First-principles data

## AlBr2Cl on aluminum-terminated D0₂₃-structured ZrAl3(110)
rev-vdW-DF2 results
remark: this method missed its lab check on binding energies
harmonic free energy of adsorption at 10 Pa and 200 °C: -0.99 eV
harmonic free energy of adsorption at 10 Pa and 300 °C: -0.73 eV
harmonic free energy of adsorption at 10 Pa and 400 °C: -0.47 eV

## Ta2N (ditantalum nitride) [P-3m1], free-standing 1.87 nm thick (01-11) film, 24 atomic planes, both surfaces ending in Ta 0.18 Å above the adjacent N plane as cut, current in the [2-1-10] direction at 300 K, from atomic-sphere projections
r2SCAN results
fraction of the ballistic conductance carried by layer 1 from the top (Ta): 6.7 %
fraction of the ballistic conductance carried by layer 2 from the top (N): 0.7 %
fraction of the ballistic conductance carried by layer 3 from the top (Ta): 4.5 %
fraction of the ballistic conductance carried by layer 4 from the top (Ta): 7.3 %
fraction of the ballistic conductance carried by layer 5 from the top (N): 0.8 %
fraction of the ballistic conductance carried by layer 6 from the top (Ta): 5.5 %

## BaTiO3–CaTiO3 perovskite superlattice with (001) orientation, 1 and 1 cation planes in turn, stress-free, space group Pmm2
DD-PBE0 on r²SCAN+rVV10 geometries results
remark: not checked against measurements
computed bandgap: 3.54 eV

## (101) face of α-cristobalite (SiO2) bearing 4.9 single silanols (≡Si–OH) per square nanometre, reaction O-H* + BCl3 + pyridine → O-BCl2* + pyridine·HCl (first ligand exchange), cell area 1.63 nm²
r²SCAN+rVV10 results
remark: the saddle covers only a later part of the step
q_Hirshfeld(reacting N) at the TS: 0.00 e

## monoclinic HfO2 [P21/c], F on O's site next to In on Hf's site, on the O site with 3 Hf neighbours at a mean 2.08 Å, net spin 1 μB at charge -1 and 0 μB at charge -2
HISS results
remark: one charge is never the lowest (negative U); it has rearranged away from the named sites; one vibration describes it poorly; the host also self-traps holes; from an extrapolated curve; such barriers missed their lab check, and real ones can be far lower
ΔE_b for h⁺ capture (Marcus), initial charge state -2: 1.19 eV

## V_O + S near the interface of a-La2O3 on a-SiO2, at a depth of 0.5 Å in amorphous La2O3 from interface 1
HSE06 results
remark: one site in one model; this method missed its lab check
isotropic O-17 hyperfine coupling constant of the atom with the largest spin density, charge state +1: -76.9 MHz

## MoBr4 on tetragonal MoSi2(112), Si-terminated, precovered with CH3 (6.5 nm⁻²), supercell area of 1.24 nm²
RPBE//rev-vdW-DF2 results
remark: the same calculation in rev-vdW-DF2 missed its lab check on clean surfaces; the surface itself rearranges; the layer rearranges into a higher form than its reference, and a lower one may exist; an adsorbed state may be short-lived; the layer has a lower arrangement that the search missed; may include a further rebuilding of the surface
chemisorption or physisorption energy (negative if bound): 0.71 eV

## amorphous In-Ga-Zn oxide (In:Ga:Zn = 1:1:2), O atom (bonded to 1 Ga and 3 Zn; 3.84 Å from the defect) at an O vacancy (charge +2; the missing O was bonded to 4 Zn; nearest metals Zn at 1.9 Å, Zn at 2.2 Å, Zn at 2.4 Å, Zn at 2.7 Å and Zn at 2.9 Å)
LAK on r²SCAN geometries results
remark: such values missed their lab check; a learned potential made the glass
C_Q (e²qQ/h) of ¹⁷O: 2.78 MHz

## InGaZnO4 in the amorphous phase, O atom (of a hydroxyl; neighbours Ga at 1.88 Å (which has 4 O), In at 2.23 Å (6 O); H at 0.992 Å; 0.99 Å from the defect) at interstitial H (charge +1; as a hydroxyl; nearest metals Ga at 2.5 Å, Ga at 2.5 Å, In at 2.8 Å, In at 2.8 Å and Ga at 3.2 Å), broadening width 1 eV, energies corrected to reproduce the experimental peak in ZnO
r²SCAN with half a core hole results
remark: such values missed their lab check; a learned potential made the glass; includes a lasting rearrangement of the glass
O K-edge XANES onset energy at σ = 0.25 Mb: 533.52 eV
centroid energy of the O K-edge absorption spectrum between 528 and 548 eV: 540.34 eV
position of the 1st of 3 absorption peaks at the O K edge: 534.7 eV
hν at the 2nd of 3 O K-edge absorption maxima: 540.0 eV
photon energy at the 3rd of 3 O K-edge absorption maxima: 545.0 eV

## clean monoclinic ZrO2(-111) slab, Cl atom (in Cl2Si; bonded to Si; one of 2 alike) of the adsorbed product of the step SiCl3* → SiCl2* + Cl* (earlier: Si2Cl6 dissociates at its bond to SiCl3; SiCl3 = trichlorosilyl), θ = 0.75 nm⁻²
r²SCAN ΔSCF on r²SCAN+rVV10 geometries results
remark: not checked against measurements; the product may have lower forms
Cl 2p3/2 binding energy minus that of Cl bonded to Si in gaseous Si2Cl6: -2.03 eV
initial-state contribution to the chlorine 2p3/2 chemical shift from chlorine bonded to silicon in Si2Cl6 vapour: -1.09 eV
final-state relaxation contribution to the Cl 2p3/2 chemical shift from chlorine bonded to silicon in the free Si2Cl6 molecule: -0.94 eV

## hexagonal lanthana [P-3m1], (N_O–N_O) defect complex, charge -1, spin 1/2, on the O site with 6 La at a mean 2.73 Å and the O site with 4 La at a mean 2.39 Å, about Cs symmetry, nucleus: O with 4 La at 2.37 to 2.45 Å, 3.07 Å from the atom with the most spin
HSE06 results
remark: this charge is never the stable one
principal component of A(¹⁷O) with the smallest absolute value: -0.17 MHz
intermediate-magnitude principal value of the ¹⁷O hyperfine tensor: -0.19 MHz
¹⁷O principal hyperfine coupling constant (largest in magnitude): -9.31 MHz
core spin-polarisation contribution to A_iso(¹⁷O): 2.31 MHz

## As2Se3 (arsenic selenide) [C2/m], point defect Be_As, 4i Wyckoff site, 6 Se neighbours, mean distance 2.68 Å
r²SCAN+rVV10 with HSE06 band edges results
remark: a charge may not be stable; this method missed its lab check
(+1/-1) CTL above the VBM: 0.04 eV
(+1/-1) CTL below the CBM: 1.02 eV